Simulation summary

Within r2SCAN meta-GGA, amorphous Si16Sn8Se55S21 (remark: a learned potential made the glass) is found to have a total dielectric constant (electronic + ionic) of 7.24. amorphous SiAlON (30.8 at.% Si, 9.2 at.% Al, 29.4 at.% O and 30.6 at.% N) was studied in r2SCAN+rVV10 (remark: a learned potential made the glass), where its ρ equals 2.898 g/cm³, its tensile modulus equals 169 GPa, its mean cationic coordination number ⟨CN⟩ equals 4.06, its average bond length equals 1.733 angstrom and its formation energy per atom (E_form) equals -1.95 eV/atom. amorphous Co-Zr-W (13 at.% Zr and 7 at.% W, balance Co) was studied in r2SCAN meta-GGA (remark: a learned potential made the glass), where its ρ equals 9.452 g/cm³, its average number of nearest neighbors per atom equals 12.5, its average bond length equals 2.626 angstrom and its formation energy per atom (E_form) equals 0.0499 eV/atom. amorphous Ta78La22 oxide was studied in r2SCAN meta-GGA (remark: a learned potential made the glass), where its total dielectric constant (electronic + ionic) equals 19.4. amorphous yttrium scandium tantalum oxide (Y0.52Sc0.39Ta0.09O1.59) was studied in r2SCAN+rVV10 (remark: a learned potential made the glass), where its ρ equals 5.074 g/cm³, its tensile modulus equals 123 GPa, its mean cationic coordination number ⟨CN⟩ equals 6.11, its average bond length equals 2.202 angstrom and its formation energy per atom (E_form) equals -3.74 eV/atom. amorphous Sn66W18Ge16 oxide was studied in r2SCAN meta-GGA (remark: a learned potential made the glass), where its total dielectric constant (electronic + ionic) equals 11.1. Within r2SCAN with HSE06's shift, amorphous HfSiMgAlON (23.5 at.% Hf, 7.2 at.% Si, 4.9 at.% Mg, 2.3 at.% Al, 46.5 at.% O and 15.5 at.% N) (remark: a learned potential made the glass) is found to have a calculated Eg (Tauc) of 4.19 eV and a refractive index n at λ = 633 nm of 2.099. Within r2SCAN meta-GGA, amorphous B0.293C0.573N0.134:H (18 at.% H, mass density 2.899 g cm⁻³) (remark: a learned potential made the glass) is found to have a total dielectric constant (electronic + ionic) of 10.1. Within r2SCAN+rVV10, amorphous SiAlON (25.7 at.% Si, 11 at.% Al, 53.8 at.% O and 9.5 at.% N) (remark: a learned potential made the glass) is found to have a ρ of 2.609 g/cm³, a tensile modulus of 107 GPa, a mean cationic coordination number ⟨CN⟩ of 4.06, an average bond length of 1.694 angstrom and a formation energy per atom (E_form) of -2.67 eV/atom. amorphous silicon aluminum zinc oxide (Si0.73Al0.22Zn0.05O1.84) was studied in r2SCAN meta-GGA (remark: a learned potential made the glass), where its total dielectric constant (electronic + ionic) equals 4.54. Within r2SCAN with HSE06's shift, amorphous Al-Zr-O (cation ratio Al:Zr = 76:24) (remark: a learned potential made the glass) is found to have a calculated Eg (Tauc) of 5.56 eV and a refractive index n at λ = 633 nm of 1.822. amorphous Fe82B11P7 was studied in r2SCAN meta-GGA (remark: a learned potential made the glass), where its ρ equals 7.263 g/cm³, its average number of nearest neighbors per atom equals 12.2, its average bond length equals 2.513 angstrom and its formation energy per atom (E_form) equals -0.00257 eV/atom.